| crystal | space group | system | method | remark | result |
|---|---|---|---|---|---|
| VFeRhPt | Pmmm | - | DFT (PBEsol) | doubtful | average volume per atom 13.1 Å^3/atom |
| PNS | I2₁2₁2₁ | - | DFT-LDA | - | average volume per atom 16.4 Å^3/atom |
| Al₃NPAs | P3m1 | at 8 GPa | MACE-MPA-0 (machine-learned potential) | - | average volume per atom 16.5 Å^3/atom |
| plumbic chloride | C2/c | - | r2SCAN+D3(BJ) | without LO-TO splitting | maximum zone-center phonon frequency (no LO-TO splitting) 338 cm^-1 |
| CdHg₂Zn₂Se₅ | I4̄m2 | -2% biaxial strain in the (001) plane | r2SCAN meta-GGA | - | E_strain 3.619 meV per atom; average in-plane stress (tensile positive) -1.113 GPa |
| PtZn2 | P-3m1 | on the lattice of PtAu2 | CHGNet 0.3.0 (machine-learned potential) | - | lowest zone-centre optic mode frequency (negative when imaginary) 45.77 cm^-1 |
| CuPt-ordered InAlP₂ | R3m | - | r2SCAN meta-GGA | without LO-TO splitting | maximum zone-center phonon frequency (no LO-TO splitting) 424 cm^-1 |
| Y₂IrCuC | P4/mmm | - | r2SCAN meta-GGA | - | ρλ along the c-axis 17.91 10⁻¹⁶ Ω m² |
| Cs4STe | R-3m | - | HSE06 hybrid DFT | - | calculated minimum direct band gap 2.805 eV; harmonic mean of the directional hole effective masses 2.336 m₀ |
| HfZrSnTe₆ | P3m1 | - | rev-vdW-DF2 | - | calculated band gap 0.00 eV |
| In₅As₃SO₂ | Pmm2 | - | N12 | - | heat of formation -0.45 eV/atom |
| Fe₃PtNi₂ | Cmmm | - | MS1 | - | density of electronic states g(E) within roughly 0.2 eV on either side of the Fermi level 0.545 states/eV per atom; spin polarization near EF -39.64 %; highest spin moment of any atom 2.916 μ_B |